Formula, Symmetry, Case, Theory, Computed band gap [eV]
KBeAs, C2/m, -, HSE06, 2.21
HgGa2O4, Fd-3m, start: r²SCAN, GW (G0W0@r²SCAN), 2.52